{"formula": "HgZr", "sg": "P4/mmm, tetragonal", "xc": "DFT-r2SCAN", "density [g/cm³]": 11.35, "states at Fermi level [per eV per atom]": 0.548}
{"formula": "Sc4C2As", "sg": "Cmcm, orthorhombic", "xc": "DFT-r2SCAN", "remark": "the magnetic order is undecided", "net magnetic moment [μB per atom]": 0.00}